First-principles data

HfZr3S8 in Pm
functional: r²SCAN+D3(BJ)
average distance from Hf to its 6 nearest neighbors: 2.544 Å
average distance from Zr to its 6 nearest neighbors: 2.562 Å

CuPt3 in Pmmm
functional: r²SCAN-L
volume: 15 Å3/atom

AlGaN2 in P4/nmm, superlattice period 2 + 2
functional: DFT (LDA)
computed band gap Eg: 1.9 eV

RbAgF5 in C2/m
functional: PET-MAD-S 1.6 (machine-learned potential)
volume: 16 Å3/atom